clean Ru(0001) vs. amorphous HfO₂ with 6.7 OH/nm², initial uptake of trichloro(cyclopentadienyl)hafnium after the inhibitor (dimethylamino)trimethylsilane (100 Pa; a full layer wherever it stays), precursor at 10 Pa by transition-state theory on rev-vdW-DF2//r²SCAN+rVV10 (no better than guessing on published processes) (remark: this method missed its lab check on sticking probabilities; first steps on ideal surfaces, not a film's selectivity; one patch of a glass that a learned potential made; the limits are for a further step that takes 1 s or no time; this approach missed its lab check on selectivity; uptake on HfO2 is rough; uptake on Ru(0001) is rough) => log10 uptake-rate ratio, Ru(0001) over HfO₂, at 250 °C (lower bound) -2.0, log10(uptake rate on Ru(0001) / uptake rate on HfO₂) at 250 °C, upper limit 0.6